Simulation summary

Sr₂RuNbO₆ in I4/m, ε_biax = -1.6% in the (001) plane
functional: PBEsol
out-of-plane strain normal to (001): 1.181 %

InNaO in P4/mmm, ε_biax = +2% in the (001) plane
functional: PBEsol
out-of-plane strain normal to (001): -0.358 %

rutile MgF2 in P42/mnm, +1.6% biaxial strain in the (001) plane
functional: PBE
out-of-plane strain normal to (001): -0.917 %

LiGdOS in P4/nmm, ε_biax = +0.5% in the (001) plane
functional: PBE
out-of-plane strain normal to (001): -0.363 %

ordered MgSn₀.₅Si₀.₅N₂ in I4̄, ε_biax = +1% in the (001) plane
functional: PBEsol
out-of-plane strain normal to (001): -1.446 %

LaCeNiO₄ in I4mm, ε_biax = +3% in the (001) plane
functional: PBE
remark: doubtful
out-of-plane strain normal to (001): -2.846 %

HfNbCN in P4/mmm, ε_biax = +0.5% in the (001) plane
functional: PBEsol
out-of-plane strain normal to (001): -0.213 %

rutile VO2 in P42/mnm, +1.6% biaxial strain in the (001) plane
functional: PBEsol
out-of-plane strain normal to (001): -1.135 %

CoFeN₂ in P4̄m2, ε_biax = +0.8% in the (001) plane
functional: PBEsol
out-of-plane strain normal to (001): -1.079 %

SmRuSi in P4/nmm, ε_biax = +2.4% in the (001) plane
functional: PBEsol
out-of-plane strain normal to (001): -1.990 %

Ag₂MnSnS₄ in I4̄2m, ε_biax = -1% in the (001) plane
functional: PBEsol
out-of-plane strain normal to (001): 1.428 %

CdGeS₂ in I4/mcm, ε_biax = +3.6% in the (001) plane
functional: rev-vdW-DF2
out-of-plane strain normal to (001): -0.267 %